{"compound": "Ca₂MgRh₄As₃", "space_group": "P4̄m2, #115", "system": "bismuth dopant on an arsenic site (Bi(As)) (4-fold site), substitution level 1/12", "method": "DFT-PBEsol", "electronic DOS in a window of about ±0.4 eV centered on the Fermi energy [states/eV per atom]": 0.463}
{"compound": "Au5SiSb", "space_group": "P4/mmm", "system": "neutral N interstitial, 28-atom cell", "method": "DFT-HSE06", "electronic DOS in a window of about ±0.4 eV centered on the Fermi energy [states/eV per atom]": 0.241}
{"compound": "Ti₅Sn₃", "space_group": "P6₃/mcm, #193", "system": "silicon dopant on a titanium site (Si(Ti)) (8-fold site), substitution level 1/20", "method": "BLYP", "electronic DOS in a window of about ±0.4 eV centered on the Fermi energy [states/eV per atom]": 0.948}
{"compound": "TiCu₃Al₂", "space_group": "P6₃/mmc, #194", "method": "BEEF-vdW", "electronic DOS in a window of about ±0.4 eV centered on the Fermi energy [states/eV per atom]": 0.478}
{"compound": "TaRu₂Pt", "space_group": "P4/mmm, #123", "method": "N12", "electronic DOS in a window of about ±0.4 eV centered on the Fermi energy [states/eV per atom]": 0.804}
{"compound": "Ti₃CuZn₂", "space_group": "P4/mmm, #123", "system": "neutral antisite copper on the zinc sublattice (Cu(Zn)), 24-atom host supercell", "method": "DFT-PBEsol", "electronic DOS in a window of about ±0.4 eV centered on the Fermi energy [states/eV per atom]": 1.155}
{"compound": "CoCu3Al6", "space_group": "P3m1", "system": "Zn substituting for Al (site 6 of 6), 1 in 18", "method": "r2SCAN+rVV10", "electronic DOS in a window of about ±0.4 eV centered on the Fermi energy [states/eV per atom]": 0.194}
{"compound": "La₆Sn₂Te₃S", "space_group": "P1̄, #2", "system": "potassium dopant on a lanthanum site (K(La)) (next to 2 S, 1 Sn and 3 Te), substitution level 1/18", "method": "DFT-PBEsol", "electronic DOS in a window of about ±0.4 eV centered on the Fermi energy [states/eV per atom]": 0.404}
{"compound": "A15 Ta₃Sn", "system": "sodium dopant on a tantalum site (Na(Ta)), substitution level 1/24", "method": "r2SCAN+SOC", "electronic DOS in a window of about ±0.4 eV centered on the Fermi energy [states/eV per atom]": 0.830}
{"compound": "HfTiMoPd", "space_group": "P4mm", "system": "neutral Hf-on-Pd antisite, 32-atom cell", "method": "MS-PBEl", "electronic DOS in a window of about ±0.4 eV centered on the Fermi energy [states/eV per atom]": 0.727}
{"compound": "Ta₄GaTe₂Se₂S₄", "space_group": "Imm2, #44", "method": "DFT-PBEsol", "electronic DOS in a window of about ±0.4 eV centered on the Fermi energy [states/eV per atom]": 0.343, "GH [GPa]": 32.63, "Hill Young's modulus EH [GPa]": 84.53, "highest Γ-point phonon frequency of the simulation cell [1/cm]": 398.4, "ν_VRH": 0.295, "polycrystalline longitudinal elastic wave velocity vl [km/s]": 3.834}
{"compound": "LuFe₄Al₈", "space_group": "I4/mmm, #139", "system": "neutral iron vacancy (V(Fe)), 26-atom host supercell", "method": "HSEsol", "electronic DOS in a window of about ±0.4 eV centered on the Fermi energy [states/eV per atom]": 0.315, "near-EF spin polarization [%]": -26.69, "total spin magnetic moment of the cell [Bohr magnetons]": 15.63, "largest single-site spin moment (m_max) [Bohr magnetons]": 2.637}
{"compound": "TaNb₁₄Rh", "space_group": "P4/mmm, #123", "system": "neutral niobium vacancy (V(Nb)) (site 4 of 5), 32-atom host supercell", "method": "r2SCAN+SOC", "electronic DOS in a window of about ±0.4 eV centered on the Fermi energy [states/eV per atom]": 1.007}
{"compound": "NbVMnSe₄", "space_group": "P1, #1", "system": "arsenic dopant on a selenium site (As(Se)) (next to 1 Mn, 1 Nb and 2 V), substitution level 1/16", "method": "DFT-r2SCAN", "remark": "doubtful: the cells may differ in a second way, such as a distortion that only some of them made, so their differences needn't come from the stated change", "electronic DOS in a window of about ±0.4 eV centered on the Fermi energy [states/eV per atom]": 0.247}
{"compound": "6H-BaFeO₃", "method": "BEEF-vdW", "electronic DOS in a window of about ±0.4 eV centered on the Fermi energy [states/eV per atom]": 0.255, "near-EF spin polarization [%]": -67.87, "largest single-site spin moment (m_max) [Bohr magnetons]": 3.506}
{"compound": "WC-type niobium nitride", "system": "palladium dopant on a niobium site (Pd(Nb)), substitution level 1/18", "method": "DFT-PBEsol", "electronic DOS in a window of about ±0.4 eV centered on the Fermi energy [states/eV per atom]": 0.200}
{"compound": "Sc₂Nb₂Fe₂SiGe₃", "space_group": "Cm, #8", "method": "DFT-r2SCAN", "electronic DOS in a window of about ±0.4 eV centered on the Fermi energy [states/eV per atom]": 0.664, "mixing energy relative to ScNbFeSi₂ and ScNbFeGe₂ in the C2/m structure [meV/atom]": -30.41}
{"compound": "CrAl₈", "space_group": "I4/mmm, #139", "system": "neutral hydrogen at an interstitial site (Hᵢ), 27-atom host supercell", "method": "DFT (LDA)", "electronic DOS in a window of about ±0.4 eV centered on the Fermi energy [states/eV per atom]": 0.517, "near-EF spin polarization [%]": -3.67, "total spin magnetic moment of the cell [Bohr magnetons]": 7.768, "largest single-site spin moment (m_max) [Bohr magnetons]": 2.278}
{"compound": "La3NiCu3", "space_group": "C2/m", "method": "DFT-HSE06", "electronic DOS in a window of about ±0.4 eV centered on the Fermi energy [states/eV per atom]": 0.573}
{"compound": "Sr3LaPt8", "space_group": "Cm", "method": "DFT-PBEsol", "electronic DOS in a window of about ±0.4 eV centered on the Fermi energy [states/eV per atom]": 0.589}
{"compound": "Nb5Ru3", "space_group": "P4/mmm", "method": "mBEEF", "electronic DOS in a window of about ±0.4 eV centered on the Fermi energy [states/eV per atom]": 1.071}
{"compound": "Mg3Ir2RhSn3", "space_group": "P-62m", "system": "neutral Rh interstitial, 27-atom cell", "method": "DFT-HSE06", "electronic DOS in a window of about ±0.4 eV centered on the Fermi energy [states/eV per atom]": 0.348}
{"compound": "Ti2TaAlC2", "space_group": "P-3m1", "system": "P substituting for C (next to 3 Ta and 3 Ti), 1 in 16", "method": "DFT-r2SCAN", "electronic DOS in a window of about ±0.4 eV centered on the Fermi energy [states/eV per atom]": 0.329}
{"compound": "Fe4Co4PtNi", "space_group": "P4mm", "system": "Cr substituting for Fe (site 1 of 4), 1 in 16", "method": "DFT-PBEsol", "electronic DOS in a window of about ±0.4 eV centered on the Fermi energy [states/eV per atom]": 0.883, "near-EF spin polarization [%]": -38.62, "largest single-site spin moment (m_max) [Bohr magnetons]": 2.828}